First-principles data

Crystal  System  Functional  Remark  IAO partial charge on O in the ground state [e]
orthorhombic Hf₀.₅Zr₀.₅O₂(100) film on an amorphous SiO₂ substrate  O atom (bonded to 1 Si at 1.64 Å, 1 Hf at 2.15 Å and 1 Zr at 2.21 Å; 3.0 Å from the defect's centre; 0.1 Å into the orthorhombic Hf0.5Zr0.5O2 from the interface) at an O vacancy with added F (charge +1; 0.7 Å into the orthorhombic Hf0.5Zr0.5O2 from the interface) in a stack  HSE06  one small model of the interface; the alloy is an ordered stand-in  -0.85
amorphous InGaZnO₄ capped with amorphous SiO₂ (model no. 2)  O atom (bonded to 2 Si at 1.72 to 1.73 Å and 1 In at 2.19 Å; 4.6 Å from the defect's centre; 0.3 Å into the amorphous SiO2 from the interface) at an O vacancy (charge +2; 2.9 Å into the amorphous SiO2 from the interface) in a stack  HSE06  one small model of the interface; includes a wider rearrangement of the stack; atoms move off their sites  -0.85
HfO₂/SiO₂/strained-Si₀.₇₅Ge₀.₂₅(001) stack (Si in-plane lattice parameter)  O atom (bonded to 2 Si at 1.62 to 1.63 Å with an angle of 149°; 2.7 Å from the defect's centre; at the Si0.75Ge0.25/SiO2 interface at the channel's lower face) at a Si dangling bond (backed by two Ge and one O) with added CH3 (charge 0; 1.1 Å into the amorphous SiO2 from the Si0.75Ge0.25/SiO2 interface at the channel's lower face) in a stack  HSE06  one small model of the interface; the alloy is an ordered stand-in  -0.90
a-HfO₂-coated a-In₃GaZn₂O₈  O atom (bonded to 1 In at 2.02 Å and 2 Hf at 2.11 to 2.12 Å; 2.4 Å from the defect's centre; 0.3 Å into the amorphous In3GaZn2O8 from the interface) at an O vacancy (charge 0; 0.7 Å into the amorphous In3GaZn2O8 from the interface) in a stack  HSE06  one small model of the interface  -0.82
HfO₂-on-silicon system with (001) substrate orientation  O atom (bonded to 2 Si at 1.68 to 1.69 Å and 1 Hf at 2.72 Å; 4.3 Å from the defect's centre; 0.4 Å into the amorphous HfO2 from the interface) at a Si dangling bond (backed by three Si) with N in place of the Si (charge 0; 1.0 Å into the Si from the interface) in a stack  HSE06  one small model of the interface  -0.89
SiO2 on the polar faces of Al0.25Ga0.75N  O atom (bonded to 1 Si at 1.63 Å and 2 Ga at 1.93 to 2.06 Å; 1.8 Å from the defect's centre; 0.6 Å into the amorphous SiO2 from the interface at the metal face (0001) of Al0.25Ga0.75N) at a Ga dangling bond (backed by three N) with added F (charge 0; at the interface at the metal face (0001) of Al0.25Ga0.75N) in a stack  HSE06  one small model of the interface; the passivant doesn't stay bonded at the defect; the defect has rebonded away from its first site  -0.80
ZrO₂ on Si(001) with an interfacial SiO₂ layer  O atom (bonded to 3 Zr at 1.94 to 2.27 Å; 2.5 Å from the defect's centre; 3.4 Å into the amorphous ZrO2 from the SiO2/ZrO2 interface nearest the channel's lower face) at interstitial O (charge -2; 3.2 Å into the amorphous ZrO2 from the SiO2/ZrO2 interface nearest the channel's lower face) in a stack  HSE06  one small model of the interface; includes a wider rearrangement of the stack  -0.74
a-ZrO₂-coated a-SiO₂  O atom (bonded to 2 Si at 1.65 to 1.66 Å and 1 Zr at 2.37 Å; 3.6 Å from the defect's centre; 0.7 Å into the amorphous SiO2 from the interface) at interstitial H (charge +1; 0.9 Å into the amorphous ZrO2 from the interface) in a stack  HSE06  one small model of the interface; includes a wider rearrangement of the stack  -0.90